The neutral Ge_Al defect (site 3 of 3) in orthorhombic Al5Ge [Cmmm, orthorhombic] (36-atom cell, Al-rich) was studied in PET-OMAD-S (machine-learned potential), where its ΔE_f equals -0.03 eV.
Within LDA, the neutral Sn_Si defect in orthorhombic ordered Si0.5Sn0.5 [Fmmm, orthorhombic] (48-atom cell, Si-rich) (remark: doubtful: it includes the strain energy of another functional's geometry) is found to have a ΔE_f of -0.70 eV.
Within TM, the neutral V_Bi defect (site 1 of 3) in tetragonal Ba2YAg3Bi4 [P-4m2, tetragonal] (30-atom cell, from the pure elements) (remark: doubtful: it includes the strain energy of another functional's geometry) is found to have a ΔE_f of 1.38 eV.
Within PET-MAD-S 1.6 (machine-learned potential), the neutral Si_Pt defect (3-fold site) in monoclinic Sr2Pt4Si3 [C2, monoclinic] (36-atom cell, from the pure elements) is found to have a ΔE_f of 1.69 eV.
The neutral V_Se defect in a sheet of Nb2CSSe (35-atom cell, from the pure elements) was studied in LDA (remark: doubtful: it includes the strain energy of another functional's geometry), where its ΔE_f equals 1.96 eV.
Within PBEsol, the neutral V_Si defect (11-fold site) in trigonal Fe2Si3 [P-3m1, trigonal] (30-atom cell, Si-rich) is found to have a ΔE_f of 2.96 eV.
The neutral In_P defect (site 3 of 7) in rhombohedral InGa4Al2P7 [R3m, rhombohedral] (42-atom cell, from the pure elements) was studied in SevenNet-0+D3(BJ) (machine-learned potential), where its ΔE_f equals 2.55 eV.
A neutral Ge-on-B antisite in Ba2Ir2BGe2 [C2/m] (28-atom cell, from the pure elements) was studied in PBEsol, where its ΔE_f equals 0.57 eV.
Within SevenNet-l3i5 (machine-learned potential), the neutral F_i defect in monoclinic Cs3KAu2P2 [Pm, monoclinic] (32-atom cell, from the pure elements) is found to have a ΔE_f of -4.24 eV.
Within PET-OMAD-S (machine-learned potential), the neutral V_C defect in hexagonal Ti4AuGaC2 [P-6m2, hexagonal] (32-atom cell, from the pure elements) is found to have a ΔE_f of 2.92 eV.
The neutral V_Cu defect in rhombohedral Cu2TeBr6 [R-3, rhombohedral] (36-atom cell, from the pure elements) was studied in r²SCAN+D3(BJ), where its ΔE_f equals 0.32 eV.
Within PET-OMAD-S (machine-learned potential), the neutral V_Sn defect (site 1 of 4) in orthorhombic Y3Sn7 [Cmmm, orthorhombic] (30-atom cell, Y-rich) is found to have a ΔE_f of -0.20 eV.